cubic ZnPd3P16F48 (#216) / r²SCAN+rVV10 (remark: the magnetic order is undecided) / largest atomic moment: 0.06 μB / magnetisation: 0.02 T / size of the spin polarisation at Fermi level: 100 %
triclinic Y24Cu7MoO48 (#1) / r²SCAN+U (remark: the magnetic order is undecided) / largest atomic moment: 0.92 μB / magnetisation: 0.03 T / lead of parallel spins over the best other order: 0.0 meV per magnetic atom
BaV10O17 (C2/c) / r²SCAN+U (remark: the magnetic order is undecided) / largest atomic moment: 1.48 μB / magnetisation: 0.38 T / lead of parallel spins over the best other order: -19 meV per magnetic atom
triclinic Gd8Al7SbO24 (#2) / r²SCAN (remark: the magnetic order is undecided) / largest atomic moment: 6.86 μB / magnetisation: 0.00 T / lead of parallel spins over the best other order: -2 meV per magnetic atom
monoclinic Pr2Tb2ScSi4 (#14) / r²SCAN (remark: 4f moments left out; the magnetic order is undecided) / largest atomic moment: 0.16 μB / magnetisation: 0.05 T / size of the spin polarisation at Fermi level: 28 % / lead of parallel spins over the best other order: 0.4 meV per magnetic atom
orthorhombic InV2O5 (#63) / HSE (remark: the magnetic order is undecided) / largest atomic moment: 1.15 μB / magnetisation: 0.36 T / lead of parallel spins over the best other order: 1 meV per magnetic atom
orthorhombic La3Si (#62) / r²SCAN (remark: the magnetic order is undecided) / largest atomic moment: 0.15 μB / magnetisation: 0.09 T / size of the spin polarisation at Fermi level: 9 % / lead of parallel spins over the best other order: 0.0 meV per magnetic atom
rhombohedral CrFeCo4Al2 (#166) / r²SCAN / largest atomic moment: 2.91 μB / magnetisation: 1.03 T / size of the spin polarisation at Fermi level: 70 % / lead of parallel spins over the best other order: 76 meV per magnetic atom